## hydroxylated m-HfO2(-111) with terminal and bridging OH coverages of 2.3 and 2.3 nm⁻², F atom (in F4HMoO; bonded to Mo, and to Hf of the surface; one of 2 alike) of the adsorbed product of the step O-MoF5* + H2O → O-MoF4(OH)* + HF (earlier: MoF6 binds at O-H and loses F as HF), surface concentration Γ = 0.76 nm⁻²
PBEsol ΔSCF on r2SCAN+rVV10 geometries results
remark: its lab check passed, but had no case like this; the product may have lower forms
F 1s BE (vs. E_vac of the adsorbate-free surface, one-point calibration to experiment): 690.10 eV

## hydroxyl-terminated α-Al2O3(0001) at a bridging OH coverage of 15.3 nm⁻², F atom (bonded to 2 Al of the surface) of reacted PF5 (split into F4HOP (with OH from the slab, with no bond to the surface) and F (on Al)), surface concentration Γ = 0.73 nm⁻²
PBEsol ΔSCF on r2SCAN+rVV10 geometries results
remark: its lab check passed, but had no case like this; other products may be lower
F 1s BE (vs. E_vac of the adsorbate-free surface, one-point calibration to experiment): 689.43 eV

## α-cristobalite SiO2(101) slab with single (Q3) silanols at a coverage of 4.9 nm⁻², F atom (bonded to Zr; one of 4 alike) of intact adsorbed ZrF4, surface concentration Γ = 0.61 nm⁻²
HSE06 ΔSCF on r2SCAN+rVV10 geometries results
remark: its lab check passed, but had no case like this
F 1s BE (vs. E_vac of the adsorbate-free surface, one-point calibration to experiment): 690.89 eV